Calculated properties

HSE06 gives a C interstitial defect (C_i) in zirconium silicate (I41/amd) (in the lowest-lying minimum on its diffusion path) (remark: a rival form or path lies close; not checked against measurements) a relaxation volume (charge +4, Fermi level at the valence band top) of 10.3 Å³ and a relaxation volume (charge +4, Fermi level at the conduction band bottom) of 28.0 Å³. r2SCAN+rVV10 gives the 180° polarization domain wall on the (100) plane of orthorhombic HfO2 (space group No. 29, Pca2_1) (with the tetragonal pattern reversed and the polar layers in register, strained across the polar axis by 0% along a and +3% along b) (remark: not checked against measurements) a wall energy of 313.1 mJ/m², a barrier for the whole wall to move one step (with oxygen crossing the cation plane) of 23.3 mJ/m², a field that removes the barrier for the whole wall to move at 0 K (with oxygen crossing the cation plane) of 2.8 MV/cm, a change in polarization across the wall (with oxygen crossing the cation plane) of 137.2 μC/cm² and an expansion across the wall of -6 pm. RPBE on r2SCAN geometries predicts that V on Rh's site at the coherent twin boundary on (111) in rhodium (Fm-3m) (remark: not checked against measurements) has a segregation energy (on the site nearest the fault plane, negative if bound) of -0.062 eV and a segregation energy (on the lowest site near the fault, negative if bound) of -0.087 eV. HSE06 + transition-state theory with r2SCAN prefactors predicts that oxygen vacancy (V_O) in low-density amorphous InGaZnO4 (ρ = 5.24 g/cm³) (number of atoms: 168, sample index: 2) (remark: a learned potential made the glass; not checked against measurements) has a log10 of the defect's diffusivity in cm²/s (at 100 °C, Fermi level at the conduction band minimum, with trapping at charge 0) of -25.4, a log10 of the defect's diffusivity in cm²/s (at 200 °C, Fermi level at the conduction band minimum, with trapping at charge 0) of -20.3, a log10 of the defect's diffusivity in cm²/s (at 300 °C, Fermi level at the conduction band minimum, with trapping at charge 0) of -17.1 and a log10 of the defect's diffusivity in cm²/s (at 400 °C, Fermi level at the conduction band minimum, with trapping at charge 0) of -14.9. PBEsol on r2SCAN geometries predicts that interstitial Mo in amorphous Ta50Si20N30 (largest-void insertion with ionic relaxation, mean of the per-site values) (remark: the same calculation in r2SCAN missed its lab check; a learned potential made the glass; the glass settled further at some sites; a lower path may be missing; single hops understate the barrier to diffusion) has a barrier of the easiest single hop of 2.03 eV and a solution energy at the easiest hop's saddle (against bulk Mo) of 2.13 eV. scalar-relativistic r2SCAN gives an isolated Mo⁰–Ru⁰ atom pair (lowest electronic state found, classical scattering, repulsive part of the potential, vs. center-of-mass energy) (remark: not checked against measurements) a momentum-transfer cross section (at 100 eV) of 4.39 Å², a momentum-transfer cross section (at 300 eV) of 2.97 Å², a momentum-transfer cross section (at 1000 eV) of 1.76 Å² and a momentum-transfer cross section (at 3000 eV) of 0.942 Å². HSE06 on r2SCAN geometries predicts that an O atom (bonded to 1 In, 1 Ga and 1 Zn; 3.52 Å from the defect) at an O vacancy holding one H (charge +1; as H on metal; the missing O was bonded to 2 In, 1 Ga and 1 Zn; nearest metals Ga at 1.8 Å, In at 2.1 Å, Zn at 2.5 Å, In at 2.5 Å and In at 3.6 Å) in amorphous In-Ga-Zn oxide (In:Ga:Zn = 2:3:1) (remark: such values missed their lab check; a learned potential made the glass) has a quadrupole coupling C_Q of ¹⁷O of 5.58 MHz. a collision-limit estimate on ωB97M(2)//PBE0-D3(BJ) predicts that the gas-phase reaction Zr(OMe)3(OiPr) → Zr(OMe)3 + OiPr (remark: not checked against measurements) has a log10 of an upper bound on the high-pressure rate constant in s⁻¹ (200 °C) of -32.9, a log10 of an upper bound on the high-pressure rate constant in s⁻¹ (300 °C) of -23.6 and a log10 of an upper bound on the high-pressure rate constant in s⁻¹ (400 °C) of -17.1.